Brittle cleavage parallel to the (10$\bar{1}$4) crystallographic plane of AlN (aluminum nitride) [#186] (w-structure, cut plane between atomic layers spaced by 0.38 Å, Al termination on both sides) was studied in PBEsol on rescaled r²SCAN geometries (remark: not checked against measurements; may be of another magnetic state), where its ideal cleavage strength (rigid separation, estimated at the opening where the r2SCAN stress peaks) equals 49.8 GPa.